{"compound": "hexagonal tantalum diboride", "method": "r2SCAN", "electronic density of states near the Fermi level (within about 0.2 eV) [states/eV per atom]": 0.322, "⟨v_F⟩ [10⁵ m/s]": 9.113}